Calculated properties

formula	symmetry	case	functional	remark	result	lab value
Ni3Sn-type InTi3	-	+1% uniaxial strain along [1-100], other dimensions held	PBEsol	-	density of states within about 0.2 eV of the Fermi level 0.997 states/eV per atom; energy relative to the unstrained cell 0.268 meV/atom; uniaxial stress, positive in tension 1.789 GPa	-
Ga4Nb3	Immm	-	HSE06	-	density of states within about 0.2 eV of the Fermi level 0.345 states/eV per atom	-
MoTa2Si2	P4/mbm	-	HSE06	-	calculated band gap 0.00 eV	-
lead oxalate (PbC2O4)	C2/c	-	r2SCAN+rVV10	-	density 5.439 g/cm³; mean distance to the nearest neighbour 1.428 Å; lattice constant a 10.46 Å; lattice constant b 5.316 Å; lattice constant c 7.705 Å; β of the conventional cell 122.7 °	-
ZnCaPH	R-3m	-	PBEsol	-	lattice constant a 3.981 Å; lattice constant c 28.25 Å; density 3.531 g/cm³; mean distance to the nearest neighbour 2.115 Å	-
LiBaSbICl5	P1	-	TASK	doubtful	hole mass (harmonic mean over directions) 1.940 m_e	-
BeTl2GeTe4	Fmm2	-	HSE06	-	calculated band gap 0.23 eV	-
MnSrTeO6	P312	-	HSE06	-	net moment 0.33 μB/atom	-
AlFe2Hf	Fm-3m	-	TM	-	density of states within about 0.4 eV of the Fermi level 0.991 states/eV per atom; spin polarisation near the Fermi level -56.72 %; largest spin moment on one atom 0.497 μB	-
YFe2Ge2	I4/mmm	-	PBEsol+SOC	-	net moment 0.21 μB/atom	-
Au4Si	I4/m	-	BEEF-vdW	-	energy of formation 0.14 eV/atom	-
Ti3Si5Ge	C2	-	HSE06	-	volume 14.2 Å³/atom	-
AuMn3V2	P6_3/mmc	-	r2SCAN	-	density of states within about 0.4 eV of the Fermi level 1.004 states/eV per atom; shear modulus (Hill average) 90.17 GPa; Young's modulus (Hill average) 240.5 GPa; elastic constant C11 386.6 GPa; elastic constant C12 187.1 GPa; elastic constant C13 165.7 GPa	-
La2ScO2	I4/mmm	-	PBEsol	-	volume 26.0 Å³/atom	-
Ca2Zn2GeSn	P-6m2	-	PET-OMat-S (machine-learned potential)	-	energy of formation -0.49 eV/atom	-
AsSb5	Cm	-0.8% biaxial strain in the (001) plane	r2SCAN+D3(BJ)	-	volume 31.4 Å³/atom	-
ZnMn2Hf2	Immm	-	PBEsol	-	energy of formation -0.10 eV/atom	-
CdSn2O3	Pmn2_1	on the lattice of Sn2MgO3	SCAN	doubtful	mean electron mass 0.30 m_e	-
Pd2TiZrSi2	P-4m2	-	HSE06	-	energy of formation -0.83 eV/atom	-
PtNiNb5Ti	Pmm2	+1.5% biaxial strain in the (100) plane	r2SCAN	-	lattice constant a 5.051 Å; lattice constant b 5.191 Å; lattice constant c 5.163 Å; density 9.399 g/cm³; mean distance to the nearest neighbour 2.618 Å; shortest distance from Pt to its first shell of neighbours 2.815 Å	-
CoHfGe2	P4/nmm	-	SevenNet-0 (machine-learned potential)	-	lowest optical phonon at the zone centre (negative if imaginary) 72.11 cm⁻¹	-
GaInMgSiO6	R3	-	PBEsol	-	volume 9.9 Å³/atom	-
α-SnSe	Pnma	-	GW (G0W0@PBEsol)	-	calculated band gap 0.75 eV	band gap 0.9 eV (approximate)
TaLa2LiO6	P2_1/c	at 6 GPa	vdW-DF-C09	doubtful	hole mass (harmonic mean over directions) 1.440 m_e	-
V3S5Se	P3m1	-	SevenNet-l3i5 (machine-learned potential)	doubtful: it includes the strain energy of another functional's geometry	energy of formation -0.84 eV/atom	-
CdPt2Sc	P4/mmm	at 20 GPa	r2SCAN	-	change in volume -9.586 %	-
Cd2Zn2SeTe3	Amm2	-	r2SCANh	-	calculated smallest direct gap 1.465 eV; median energy of the optical transitions 5.424 eV	-
spinel nickel germanate	-	-1.5% uniaxial strain along [110]	PBEsol	-	largest spin moment on one atom 1.540 μB; energy relative to the unstrained cell 1.518 meV/atom; uniaxial stress, positive in tension -3.109 GPa	unstrained Ni2GeO4 (cubic, Fd-3m): ordered moment 2.2 μB (for Ni, 4.2 K)
MgSbTe2Cl	C2/m	-	PBEsol	-	volume 29.7 Å³/atom	-
Mo2NbHfS8	P-6m2	-	HSE06+D3(BJ)	-	calculated band gap 0.00 eV	-
AgCa2LiCl6	R3	-	rSCAN	-	calculated band gap 4.24 eV	-
MgB2Se4	I4/m	-	LMBJ	-	mean electron mass 0.52 m_e	-